## Si(111) slab with H atoms on the remaining surface sites, band of the Si-H stretch of SiH bonded to three Si (one mode per cell) at the reacting site after the step SiH4(g) → SiH3* + H* (at two neighbouring top atoms (bare Si and bare Si)), cell area 1.2 nm²
GGA-PBEsol results
remark: not checked against measurements; the product may have lower forms
infrared intensity per cell for polarization perpendicular to the surface: 8.5 km/mol